Simulation summary

Within RS-DDH, Be2SSe [I-42d] is found to have a theoretical min. direct gap of 3.941 eV.

Cr2Zn [I4/mmm] was studied in GGA-PBEsol (remark: not the ground state; doubtful: the cell is unstable against strain in DFT), where its elastic stiffness constant C11 equals 329.7 GPa, its elastic stiffness constant C12 equals 163.4 GPa, its elastic stiffness constant C13 equals 131.4 GPa, its elastic stiffness constant C33 equals 238.4 GPa and its elastic stiffness constant C44 equals -234.0 GPa.

Hf8Rh2AgAu [I4/mmm] was studied in r²SCAN, where its density of states within about 0.4 eV of the Fermi energy equals 0.565 states/eV per atom.

La2ZnGe [Fm-3m] was studied in r²SCAN, where its length of lattice vector a equals 7.490 angstrom, its volumetric mass density equals 6.574 g/cm3 and its average nearest-neighbor distance equals 3.243 angstrom.

beryllium sulphide (BeS) [P4_2/mnm] (uniaxially strained by +1% along [001]) was studied in PBEsol on HSE06 bands with spin–orbit coupling, where its electron mobility (directional average, 300 K) equals 387.8 cm²/Vs, its electron mobility along the stress direction at 300 K equals 343.0 cm²/Vs, its electron mobility μe at 300 K averaged over directions normal to the stress axis equals 410.2 cm²/Vs, its orientation-averaged mobility of holes at 300 K equals 108.5 cm²/Vs, its μh along the stress axis at 300 K equals 88.17 cm²/Vs and its average μh normal to the stress axis at 300 K equals 118.7 cm²/Vs.

Within r2SCAN+D4, In6NP4As [P3m1] is found to have an average volume per atom of 24.2 Å³ per atom.

Nb5TiSb2 [P-4m2] was studied in GGA-PBEsol (remark: doubtful), where its phonon-limited in-plane resistivity ρab at 300 K equals 133.3 uOhm cm, its c-axis ρe-ph at 300 K equals 106.9 uOhm cm, its λ equals 0.849 and its electron mean free path (EMFP) at 300 K equals 1.493 nm.

Within r²SCAN, InMgSrRb [F-43m] (using the BaSrMgIn cell parameters) is found to have a density of states within about 0.2 eV of the Fermi energy of 0.891 states/eV per atom, a mean Fermi velocity ⟨vF⟩ of 4.295 10⁵ m/s, a direction-averaged Drude plasma frequency of 3.681 eV and a product of resistivity and electron mean free path, averaged over directions of 18.09 10⁻¹⁶ Ω m².

Hf3Bi [Pm-3n] was studied in LDA, where its density of states within about 0.2 eV of the Fermi energy equals 1.217 states/eV per atom.

Within r²SCAN, AuSrBaP [F-43m] is found to have a formation energy per atom of -1.03 eV/atom.

Within PBEsol on HSE06 bands with spin–orbit coupling, In2ScYN4 [Cm] is found to have an electron mobility (directional average, 300 K) of 1077 cm²/Vs.

Within rVV10, Mo2NbSe2Te4 [P3m1] ((0001)-plane biaxial strain: -4.5%) is found to have an average volume per atom of 24.2 Å³ per atom.

Within HSE, AlGa3N3As [Pm] ((001)-plane biaxial strain: +2.4%) is found to have an average volume per atom of 13.9 Å³ per atom.

SnSi4Ge3C2 [Imm2] was studied in HSE, where its density of states within about 0.4 eV of the Fermi energy equals 0.102 states/eV per atom and its energy relative to the composition-weighted average of SnSi4Ge5 and SnSi4C5 in their Imm2 forms equals 305.1 meV/atom.

Within r2SCAN+SOC, ZnCuZrHf [P4mm] (using the HfZrPdZn cell parameters) is found to have a theoretical band gap of 0.00 eV.

Within r²SCAN, AgIn2 [Fm-3m] is found to have a density of states within about 0.2 eV of the Fermi energy of 0.349 states/eV per atom, a mean Fermi velocity ⟨vF⟩ of 13.03 10⁵ m/s, an arithmetic mean of the Voigt and Reuss shear moduli of 17.02 GPa, an isotropic Young's modulus in the Voigt–Reuss–Hill (VRH) scheme of 46.29 GPa, an elastic stiffness constant C11 of 71.81 GPa and an elastic stiffness constant C12 of 46.70 GPa.

Within GGA-PBEsol, W2V4C5Si [P3m1] is found to have an incompressibility of 296 GPa.

Within DD-r2SCANH, SrLi4Sb2 [R-3m] is found to have a theoretical min. direct gap of 2.443 eV.

Within vdW-DF2, CuYOTe [P4/nmm] is found to have an average volume per atom of 20.6 Å³ per atom.

Sc2ZnO4 [R3m] was studied in GGA-PBEsol, where its frequency of the lowest Γ-point optical mode (negative values denote imaginary frequencies) equals 91.51 cm-1.

MoReS3Te [P3m1] (P = 1.5 GPa) was studied in r2SCAN+D3(BJ) (remark: without LO-TO splitting), where its maximum zone-center phonon frequency (no LO-TO splitting) equals 464 cm-1.

Zn2In4Ca [I4/mmm] was studied in r²SCAN, where its average volume per atom equals 23.5 Å³ per atom.

Within HSE, CuAg2SiTe4 [I-42m] is found to have an average volume per atom of 28.9 Å³ per atom.

Within rVV10, TlHgF6 [P-1] is found to have an average volume per atom of 15.7 Å³ per atom.

Rb2ZnSnTe4 [I-42m] was studied in OFR2, where its hole effective mass mh* harmonically averaged over directions equals 0.710 m_e.

Li3K5O4 [P-43m] was studied in GGA-PBEsol (remark: doubtful: the cell and its end members may not have kept one structure), where its energy relative to the composition-weighted average of Li2O and K2O in their Fm-3m forms equals 307.5 meV/atom.

Al5N2As3 [I-4m2] (on the lattice of Ga5N2As3) was studied in GGA-PBEsol, where its frequency of the lowest Γ-point optical mode (negative values denote imaginary frequencies) equals 72.50 cm-1.

Y3CuZn2 [P-3m1] was studied in r²SCAN, where its density of states within about 0.2 eV of the Fermi energy equals 0.794 states/eV per atom, its direction-averaged Drude plasma frequency equals 3.772 eV, its basal-plane Drude plasma energy ħω_p equals 3.966 eV, its intraband plasma frequency ωp (E ∥ c) equals 3.351 eV, its product of resistivity and electron mean free path, averaged over directions equals 15.02 10⁻¹⁶ Ω m² and its basal-plane ρλ equals 13.59 10⁻¹⁶ Ω m².

Within GGA-PBEsol, BiAuS2 [R-3m] ((0001)-plane biaxial strain: -0.75%) is found to have an average volume per atom of 27.8 Å³ per atom.

Within GGA-PBEsol, Mg6Cu2Pd [P-3m1] is found to have an average volume per atom of 17.2 Å³ per atom.

AlGaPSb [R3m] was studied in GGA-PBEsol, where its electron band mass equals 0.29 m_e.

Cu2NiPt [P4/mmm] was studied in PET-OMat-S (machine-learned potential) (remark: without LO-TO splitting), where its maximum zone-center phonon frequency (no LO-TO splitting) equals 237 cm-1.